r2SCAN predicts that Mg4Rh2In3 in C2/m has a states at the Fermi level of 0.43 per eV per atom. r2SCAN+U gives Na4CoRh3O8 in R-3m a nearest neighbours (Co–O) of 1.97 Å, a nearest neighbours (Rh–O) of 2.05 Å and a nearest neighbours (Na–O) of 2.33 Å. r2SCAN predicts that V4O5(AsO4)2 in P1 has a distance to the next valence band of its spin of 0.06 eV. r2SCAN predicts that Cu4Sb in I4/m has a calculated band gap with spin-orbit coupling of 0.00 eV. r2SCAN+rVV10 predicts that Tl2SrInI6 in R3 has a mean electron effective mass of 10.00 electron masses. r2SCAN+rVV10 shifted to the HSE06 gap gives CmI3 in R-3 an onset of direct absorption at 1 per μm of 4.18 eV, a calculated onset above band gap of 0.42 eV, an onset of direct absorption at 10 per μm of 4.33 eV, a direct absorption at 589 nm of 0.00 per μm and an efficiency of an ideal solar cell 0.5 μm thick by direct absorption of 0.0 %. r2SCAN predicts that Ba2PdSn2 in C2/m has a colour CIELAB (L*) of 73, a colour CIELAB (a*) of 3, a colour CIELAB (b*) of 0.00 and a colour CIELAB (C*) of 3. r2SCAN predicts that Ti2InC MAX phase has an absorption of a small sphere in water (400 to 700 nm) of 14 μm²/μm³ and an absorption of a small sphere in water (700 to 1350 nm) of 5.0 μm²/μm³. r2SCAN gives AuTeO4 in C2/m a calculated least direct gap of 0.78 eV and a calculated band gap with spin-orbit coupling of 0.65 eV. r2SCAN+U gives A-site-ordered perovskite HoCu3Mn4O12 a colour CIELAB (L*) of 55, a colour CIELAB (a*) of 4, a colour CIELAB (b*) of -7 and a colour CIELAB (C*) of 8. r2SCAN gives Sr2Ag3In2 in Cmcm a permittivity at 633 nm (ε1) of -3.8 and a permittivity at 633 nm (ε2) of 17. r2SCAN predicts that WMnRuGa in F-43m has a states at Fermi level with spin-orbit coupling of 0.14 per eV per atom. r2SCAN+rVV10 gives C17H14CuN3S in P-1 a distance to the next valence band of 0.17 eV. r2SCAN gives Y3Pd2Zn7 in R-3m a unscreened plasma energy of free electrons of 4.14 eV, a lowest plasmon of 12.81 eV, a plasmonic quality −ε1/ε2 at 633 nm of 1.2, a sunlight absorbed by an opaque piece of 31 %, a daylight through a 10 nm film of 46 % and a width of hyperbolic range of 0.00 eV. r2SCAN gives Ti2VRh in P4/mmm an interband ε2 (0.5 eV) of 73, an interband ε2 (0.75 eV) of 53, an interband ε2 (1 eV) of 47, an interband ε2 (1.25 eV) of 41, an interband ε2 (1.5 eV) of 32 and an interband ε2 (2 eV) of 22. r2SCAN gives TbIr4B4 in P4_2/n a colour CIELAB (L*) of 75, a colour CIELAB (a*) of -1, a colour CIELAB (b*) of 3 and a colour CIELAB (C*) of 3.